Computed values

Sn substituting for Si at the (011) twin boundary in C54 TiSi2, one solute atom per 1.13 nm², with a the shortest axis and c the longest
functional: RPBE
remark: not checked against measurements
Δ(2γ_int) per solute atom in the Rice-Wang model, solute at its most stable site on either fracture surface (negative = embrittling): -1.64 eV

(In, H) co-doped rutile TiO2 (2 Ti-site In and 2 interstitial H in 8 f.u.), lowest arrangement found, stress-free, space group Ima2, the ideal rutile cell's axes a ≤ b, single domain at 0 K and fixed strain
functional: LDA
remark: the same calculation in r2SCAN+rVV10 missed its lab check; undoped rutile TiO2 comes out much too soft
⟨ε_s⟩: 40.7
ε_a(0): 40.4
static permittivity ε_b: 40.4
c-axis static κ: 41.4

aqueous NH4⁺, singlet
functional: B3LYP-D4/C-PCM with no outer waters
N–H distance for the bond involving the most positive hydrogen atom: 1.029 Å
zero-point energy: 127.9 kJ/mol

gas-phase dissociative ionization e⁻ + tBuOH → CH3C(CH2)(CH3)OH⁺ (rearranged) + H + 2 e⁻, parent molecule: tert-butanol
functional: CCSD(T)//ωB97X-D3(BJ)
thermochemical threshold at 0 K: 10.28 eV

H_O (one H on an O site) in amorphous Ga2O3, charge -1, H coordinated by 2 Ga (1.56 Å, 2.04 Å), nearest-neighbour O of H at 2.55 Å
functional: r2SCAN
remark: a learned potential made the glass; this method's wavenumbers just missed their lab check
highest harmonic vibrational frequency of H: 1927 cm⁻¹
Q_B(H): -0.41 e

a-Si3N4 with 4.3 NH2/nm² and 4.3 NH/nm², reaction [C2H3O2]* + Ru(cymene)(chd) → [C2H3O2]Ru(cymene)* + chd (Ru(cymene)(chd) = (1,3-cyclohexadiene)(p-cymene)ruthenium) at a full inhibitor layer of acetic acid (bound by AcOH + NH2* → C2H3O2* + NH3; 4.3 per nm²), less one molecule per cell,, 1.16 nm² periodic slab, gas held at 10 Pa
functional: transition-state theory on r2SCAN+rVV10
remark: not checked against measurements; from a constrained structure, not a true saddle; its edge-sharing tetrahedra may be unusually reactive; one patch of a glass that a learned potential made; the slab has a lower form; the true top may be higher; with estimated vibrations
lg(A/s⁻¹) for the forward reaction of the adsorbed reactant, T = 250 °C: 14.2
common logarithm of the forward reaction rate coefficient (per second, from the adsorbed state) at 250 °C: -17.3

Ge–N bond scission in Ge(OH)3-NHGe(OH)3 (oxidized Ge nitride surface cluster) by aqueous H2O2 with retention of the O–O bond, microsolvated by 3 extra waters, 1 mol/L etchant, associative route
functional: ωB97M-V/SMD//B3LYP-D4
remark: this method missed its lab check
electronic energy of the pre-reaction complex with respect to the separated reactants: -63.6 kJ/mol
TS1 electronic energy relative to infinitely separated reactants (Ge-O bond forming, H transferring): -22.2 kJ/mol
E_el(INT1, adduct) − E_el(separated reactants): -21.9 kJ/mol
electronic energy of TS2 (H transfer) relative to the separated reactants: -6.0 kJ/mol
electronic energy of the adduct intermediate IM2 with respect to the separated reactants: -67.3 kJ/mol
ΔE_el of the Ge–N bond-breaking transition state TS3 vs. separated reactants: -40.7 kJ/mol

bulk hcp Ti, unstrained
functional: r2SCAN+rVV10
remark: not checked against measurements
lattice constant a: 2.927 Å
lattice constant c: 4.626 Å